Simulation summary

| Crystal | Case | Method | Result |
|---|---|---|---|
| third transition state in the aqueous cleavage of the Ge-Ge bond of Ge(GeH3)2(OH)-GeH3 (a cluster model of germanium) by water (helped by NH3) | 3 further explicit waters, etchant at 1 mol/L, associative path; at this point: H transfer | ωB97M-V/SMD//B3LYP-D4 | intrinsic atomic orbital charge on the central Ge 0.89 e; intrinsic atomic orbital charge on the leaving Ge -0.07 e |
| second intermediate in the aqueous oxidation of the Ge-Si bond of Ge(SiH3)(OH)2-SiH3 (a cluster model of SiGe) by HO2⁻ | 2 further explicit waters, etchant at 1 mol/L, multistep oxidation; at this point: with the bond broken and nothing in its place | ωB97M-V/SMD//B3LYP-D4 | intrinsic atomic orbital charge on the central Ge 0.36 e; intrinsic atomic orbital charge on the leaving Si 1.02 e |
| third transition state in the aqueous cleavage of the Ge-Ge bond of Ge(OH)2F-GeH3 (a cluster model of germanium) by OH⁻ | 3 further explicit waters, etchant at 1 mol/L, associative path; at this point: Ge-O forms | ωB97M-V/SMD//B3LYP-D4 | intrinsic atomic orbital charge on the central Ge 1.81 e; intrinsic atomic orbital charge on the leaving Ge -0.38 e; Ge-O Wiberg bond order (forming bond) 0.07 |
| the third intermediate in the aqueous oxidation of the Ge-Si bond of Ge(OH)3-SiH3 (a cluster model of SiGe) by H2O2 with HF | 3 further explicit waters, etchant at 1 mol/L, its parts already together, multistep oxidation; at this point: with the bond broken and nothing in its place | ωB97M-V/SMD//B3LYP-D4 | intrinsic atomic orbital charge on the central Ge 0.85 e; intrinsic atomic orbital charge on the leaving Si 1.07 e |
| SiGe cluster model Ge(SiH<sub>3</sub>)(OH)<sub>2</sub>-SiH<sub>3</sub> in the intermediate state of its Ge–Si bond-breaking reaction with HF in water | 4 further explicit waters, etchant at 1 mol/L, direct path with no adduct; at this point: with the bond broken and a new group on the center | ωB97M-V/SMD//B3LYP-D4 | intrinsic atomic orbital charge on the central Ge 1.37 e; intrinsic atomic orbital charge on the leaving Si -0.27 e; Ge-F Wiberg bond order (new bond) 0.63 |
| second transition state in the aqueous cleavage of the Ge-H bond of Ge(SiH3)3-H (a cluster model of SiGe) by OH⁻ with N(CH3)4⁺ | 3 further explicit waters, etchant at 1 mol/L, its parts already together, direct path with no adduct; at this point: H transfer | ωB97M-V/SMD//B3LYP-D4 | intrinsic atomic orbital charge on the central Ge 0.30 e; intrinsic atomic orbital charge on the leaving H -0.51 e |
| third transition state in the aqueous cleavage of the Ge-Ge bond of Ge(OH)3-GeH3 (a cluster model of germanium) by water (helped by NH3) | 3 further explicit waters, etchant at 1 mol/L, associative path; at this point: H transfer | ωB97M-V/SMD//B3LYP-D4 | intrinsic atomic orbital charge on the central Ge 1.75 e; intrinsic atomic orbital charge on the leaving Ge -0.12 e |
| fifth intermediate in the aqueous oxidation of the Ge-Si bond of Ge(OH)3-SiH3 (a cluster model of SiGe) by peracetic acid with HF | 3 further explicit waters, etchant at 1 mol/L, its parts already together, multistep oxidation; at this point: with the bond broken and nothing in its place | ωB97M-V/SMD//B3LYP-D4 | intrinsic atomic orbital charge on the central Ge 0.88 e; intrinsic atomic orbital charge on the leaving Si 1.07 e |
| first intermediate of Ge-Si bond rupture by H2O aided by H<sub>3</sub>PO<sub>4</sub> in GeH(SiH<sub>3</sub>)(OH)-SiH<sub>3</sub> (cluster representation of SiGe) in water | 3 further explicit waters, etchant at 1 mol/L, direct path with no adduct; at this point: with the bond broken and a new group on the center | ωB97M-V/SMD//B3LYP-D4 | intrinsic atomic orbital charge on the central Ge 0.99 e; intrinsic atomic orbital charge on the leaving Si -0.24 e |
| second intermediate in the aqueous cleavage of the Ge-Ge bond of Ge(OH)2F-GeH3 (a cluster model of germanium) by HF | 3 further explicit waters, etchant at 1 mol/L, associative path; at this point: with the bond broken and a new group on the center | ωB97M-V/SMD//B3LYP-D4 | intrinsic atomic orbital charge on the central Ge 1.91 e; intrinsic atomic orbital charge on the leaving Ge -0.30 e |
| fourth intermediate in the aqueous oxidation of the Ge-Si bond of Ge(SiH3)2(OH)-SiH3 (a cluster model of SiGe) by H2O2 with F⁻ | 3 further explicit waters, etchant at 1 mol/L, its parts already together, multistep oxidation; at this point: with the bond broken and nothing in its place | ωB97M-V/SMD//B3LYP-D4 | intrinsic atomic orbital charge on the central Ge -0.09 e; intrinsic atomic orbital charge on the leaving Si 1.00 e |